## β-Si3N4(0001) with 6.0 NH2 and 6.0 NH per nm², reaction N-H* + Al(OiPr)3 → N-Al(OiPr)2* + iPrOH (first ligand exchange), 1.50 nm² cell
r2SCAN+rVV10 results
remark: this method missed its lab check on barriers
Ea (from the adsorbed state): 1.16 eV
TS energy relative to isolated reactants: -1.22 eV
reverse activation barrier Ea,r with respect to the adsorbed products: 0.38 eV

## amorphous multicomponent oxide with In, Ga and Zn cations in a mole ratio of 1:1:4, O atom (bonded to 1 In, 1 Ga and 2 Zn; to 1 Ga and 2 Zn without the defect; 3.33 Å from the defect) at interstitial H (charge -1; as a hydroxyl; nearest metals Zn at 2.4 Å, Ga at 2.6 Å, Zn at 2.6 Å, Ga at 2.7 Å and Zn at 2.8 Å)
r2SCAN meta-GGA results
remark: such values missed their lab check; a learned potential made the glass; the structure isn't a minimum in HSE06; it may ionize in a larger cell; metals trap two of the electrons, and in HSE06 such forms are almost never as stable as charge +1; includes a lasting rearrangement of the glass
NQCC C_Q for ¹⁷O: -2.82 MHz
quadrupole asymmetry parameter η: 0.50

## quartz-type GeO2, vanadium on the Ge site
r2SCAN with HSE06 band edges results
remark: less sure for a partly filled d or f shell; the host's gap may be too narrow; this method missed its lab check
donor level (+/0) above Ev: 3.67 eV
donor level (+/0) below Ec: 1.82 eV
acceptor level (0/-) above Ev: 5.14 eV
acceptor level (0/-) below Ec: 0.35 eV

## gaseous Zr(MeCp)Me(OMe), name: methoxo(methyl)(methylcyclopentadienyl)zirconium
binary-encounter-Bethe (BEB) theory on G0W0 levels//ωB97X-D3(BJ) results
remark: not checked against measurements
total electron-impact ionization cross section Q_ion(50 eV): 28.1 Å²
total electron-impact ionization cross section Q_ion(70 eV): 29.3 Å²
total electron-impact ionization cross section Q_ion(100 eV): 28.3 Å²
total electron-impact ionization cross section Q_ion(200 eV): 22.2 Å²
total electron-impact ionization cross section Q_ion(500 eV): 12.9 Å²
total electron-impact ionization cross section Q_ion(1000 eV): 7.82 Å²

## AlN(10-10) surface with every topmost Al capped by one NH2 and every topmost N by one H, Cl atom (in Cl3Ti; bonded to Ti; accepting 2 H bonds from N; one of 2 alike) of the adsorbed product of the step N-H* + TiCl4 → N-TiCl3* + HCl, adsorbed at an areal density of 1.08/nm²
HSE06 ΔSCF on r2SCAN+rVV10 geometries results
remark: its lab check passed, but had no case like this; the product may have lower forms
BE(Cl 2p3/2) relative to E_vac of the surface prior to adsorption (single-line experimental calibration): 202.06 eV

## InGaZnO4 in P2/m, Al on Zn's site next to a vacancy of Zn, with its cations ordered, net spin 1 μB at charge +2 and 0 μB at charge +1
HISS results
remark: one charge is never the lowest (negative U); this method missed its lab check
double donor level (2+/+) above Ev: 1.57 eV
double donor level (2+/+) below Ec: 2.47 eV

## chlorine substituting for oxygen in amorphous gallium zinc oxide with Ga:Zn = 5:1, site: O, original bonds: O–Ga 1.81 Å, O–Ga 1.92 Å, O–Zn 2.02 Å
DD-PBE0 results
remark: a learned potential made the glass; not checked against measurements; one site in one model
energy of the oxygen vacancy filling reaction with half a molecule of Cl2 (defect charge 0 unfilled and +1 filled, Fermi level at the conduction band minimum, negative if favoured): -0.18 eV
energy of the oxygen vacancy filling reaction with half a molecule of Cl2 (defect charge +2 unfilled and +1 filled, Fermi level at the conduction band minimum, negative if favoured): -2.67 eV

## Al1 Cu3 in Pmmn, orthorhombic, free-standing 1.47 nm thick (100) film, 7 atomic layers, a and b labelled so that a is the shorter
RPBE on rescaled r2SCAN geometries results
N(EF): 0.375 states/(eV atom)

## reaction Ni(CH2CHCH)* → Ni* + CH2CHCH* on Ni-terminated δ-Ni2Si(100) (axes b < a < c) precovered with 8.6 SiCl per nm², surface cell area 1.05 nm²
harmonic transition-state theory on RPBE//rev-vdW-DF2 results
remark: the layer rearranges into a lower form than its reference; the surface itself rearranges; the layer rearranges into a higher form than its reference, and a lower one may exist; the layer has a lower arrangement that the search missed; the barrier may be far too high, as the path may not begin at the reactant's lowest pose; the saddle has no imaginary mode on a rigid slab
lg(k_rev/s⁻¹) at 300 °C, site-normalised, unit coverages: 6.6

## methyl-terminated OSG (SiCOH) with Me/Si = 1.0 (Si22C22O33H66 cell), reaction Si-O + H2S → Si-SH + H-O of one molecule with one Si-O bond, one site selected for low final-state energy, d(Si–O) = 1.65 Å, ∠Si–O–Si = 128°, attacked Si with 3 O and 1 C neighbors, leaving O with 2 Si
transition-state theory on r2SCAN+rVV10 results
remark: not checked against measurements; the glass is a bond-switching model; rough, as the saddle's unstable mode wasn't resolved; no tunnelling or back reaction
log10 of the attempt frequency in s⁻¹ at 900 °C, including the zero-point energy factor: 11.7

## Si2 W1 in I4/mmm, tetragonal, Si on W's site paired with one W vacancy
r2SCAN meta-GGA results
remark: not checked against measurements; a lower path may exist
migration volume along c: 15.4 Å3
attempt frequency ν* along the c axis (Vineyard): 17 THz
magnitude of the imaginary frequency at the saddle point along c: 1.8 THz

## zinc blende GaN with Be on 8.33% of the cation sites and Hf on 8.33% of the cation sites, stress-free, one quasi-random Ga40Be4Hf4N48 cell
HSE06 on r2SCAN+rVV10 geometries results
remark: not checked against measurements
ΔE_VBM with respect to the wurtzite phase (aligned at anion sites): -0.13 eV
E_CBM − E_CBM(wurtzite), aligned at the anions: -0.16 eV

## Li interstitial near the amorphous HfO2/amorphous In3GaZn2O8 interface, 0.3 Å into the amorphous In3GaZn2O8 from interface 2, bonded to 4 O + 1 Zn at charge +1
TASK results
remark: one site in one model; shallow levels aren't counted
Fermi-level-independent charge state in the band gap of amorphous In3GaZn2O8: 1 e

## indium zinc oxide (amorphous, 5 In per 1 Zn), 17 O atoms (those within 4 Å of the defect) at an O vacancy holding two H (charge 0; as two H on metals; the missing O was bonded to 3 In; nearest metals In at 2.0 Å, In at 2.3 Å, In at 2.5 Å, Zn at 2.9 Å and In at 3.4 Å)
r2SCAN meta-GGA results
remark: not checked against measurements; a learned potential made the glass
initial-state ⟨EB(defect) − EB(no defect)⟩ for the O 1s level of the same atoms: -0.07 eV

## initially bare rutile SnO2(110), after adsorbing 6.2 H per nm², reaction H(g) → H(surface), 1.29 nm² cell
rev-vdW-DF2//r2SCAN+rVV10 results
remark: not checked against measurements; a rebuilt layer, which a real surface needn't reach; electrons probably enter the slab's conduction band, so it's sensitive to the cell and method; sensitive to the slab's thickness
avg. reaction energy, zero to current coverage: -3.24 eV

## Sb-doped Zn2SnO4 (P4122), 6.25% Sb_Zn, 1.5×10²¹ cm⁻³, neutral dopant in a periodic supercell, site coordinated by 4 O, undoped r2SCAN lattice parameters, site symmetry 2, without SOC
LAK on r2SCAN geometries results
remark: the same calculation in HSE06 missed its lab check
calculated ΔEg (undoped host, same electron density, jellium background): -0.008 eV
absorption-edge upshift ΔE (undoped host + jellium, same electron concentration n): 1.353 eV
electron effective mass from the plasma frequency (undoped host in jellium, same n): 0.465 m0
unscreened plasma frequency of the undoped host with the same number of electrons in a jellium background: 2.14 eV